With DFT-r2SCAN, we obtain for Sc2AlSiB2C2 (space group P3m1) a shear modulus of 144 GPa and a Young's modulus of 339 GPa.
Calculations on Ba2ZnBr4F2 (space group Pm) with DFT-r2SCAN yield a shear modulus of 14 GPa and a Young's modulus of 37 GPa.
Calculations on Ba2Rh9In7 (space group P6mm) (nonmagnetic calculation) with DFT-r2SCAN yield a shear modulus of 49 GPa and a Young's modulus of 126 GPa.
With r2SCAN+rVV10, we obtain for K2CdO2 (space group Pbcn) a shear modulus of 18 GPa and a Young's modulus of 49 GPa.
Calculations on Li2BeO2 (space group P21/c) with DFT-r2SCAN yield a shear modulus of 56.9 GPa and a Young's modulus of 139 GPa.
With DFT-PBE, we obtain for ErCo4B4 (space group P42/nmc) a shear modulus of 105.8 GPa and a Young's modulus of 276 GPa.
Calculations on CeCrFeB6 (space group Imm2) with DFT-r2SCAN yield a shear modulus of 192 GPa and a Young's modulus of 440 GPa.
With DFT-PBE, we obtain for CeBe2C2 (space group Fddd) a shear modulus of 82.7 GPa and a Young's modulus of 212 GPa.
With DFT-r2SCAN, we obtain for LuBeC (space group P42/mmc) a shear modulus of 64 GPa and a Young's modulus of 166 GPa.
With DFT-r2SCAN, we obtain for NaSbTeO6 (space group R3) a shear modulus of 17.4 GPa and a Young's modulus of 47.3 GPa.
With DFT-PBE, we obtain for Ti2Nb3 (space group I4/mmm) a shear modulus of 17 GPa and a Young's modulus of 48 GPa.
With r2SCAN+rVV10, we obtain for MnBe5P4 (space group I-4) a shear modulus of 68.9 GPa and a Young's modulus of 163 GPa.
With r2SCAN+rVV10, we obtain for ThSeS (space group P21/c) a shear modulus of 26 GPa and a Young's modulus of 67 GPa.
Calculations on fcc niobium dihydride with DFT-r2SCAN yield a shear modulus of 82 GPa and a Young's modulus of 216 GPa.
With DFT-PBE, we obtain for zirconium monoboride (space group Pnma) a shear modulus of 133.8 GPa and a Young's modulus of 318 GPa.
With DFT-PBE, we obtain for ScTi2B6 (space group P6/mmm) a shear modulus of 241 GPa and a Young's modulus of 536 GPa.